First-principles data

According to r2SCAN, In at the Mo/TiN coincidence phase boundary, (110) plane of Mo against the Ti-terminated (111) plane of TiN (one solute atom per 0.98 nm², matched at 14:13 surface cells, rotated by 0.8°, TiN strained by 0.2% and -2.7%) (remark: not checked against measurements; an idealized interface, with no sites tried inside the TiN) has a free-surface segregation energy of a solute from a substitutional site in bulk Mo to the TiN fracture surface (negative if bound) of -1.49 eV.